Computed values

We ran rev-vdW-DF2 on the InP(110)-supported Zn_3 cluster (bare support) (lowest form found, unreacted with the surface) (remark: the same calculation in r2SCAN+rVV10 missed its lab check; may include a change of the surface itself) and found that its per-atom energy with the bulk metal as zero is 0.32 eV and its cluster binding energy per atom with respect to atoms in vacuum (> 0 if bound) is 0.79 eV.
We ran PBEsol on a 5-atom Al cluster on α-cristobalite SiO2(101) with 2.4 OSiMe3 and 2.4 OH per nm² (lowest form found, unreacted with the surface) (remark: the same calculation in r2SCAN+rVV10 missed its lab check; may include a change of the surface itself; an atom lies within the surface; rests on an intact structure that is metastable against reacting with the surface) and found that its per-atom energy with the bulk metal as zero is 1.76 eV, its cluster binding energy per atom with respect to atoms in vacuum (> 0 if bound) is 2.05 eV and its fragmentation energy into adsorbed clusters of 3 and 2 atoms is 3.10 eV.
We ran r2SCAN+rVV10 on a 3-atom Pd cluster on bare β-Si$_3$N$_4$(0001) (lowest form found, unreacted with the surface) (remark: this method missed its lab check; this method wrongly makes the bulk metal magnetic; the surface is metastable, as it has a lower form) and found that its per-atom energy with the bulk metal as zero is 0.03 eV.
When a supported Nb_3 cluster on 1L PtSe$_2$ (1T polytype) (lowest form found, unreacted with the surface) is calculated with r2SCAN+rVV10 (remark: this method missed its lab check; rests on an intact structure that is metastable against reacting with the surface), the per-atom energy with the bulk metal as zero is 2.43 eV and the cluster binding energy per atom with respect to atoms in vacuum (> 0 if bound) is 4.33 eV.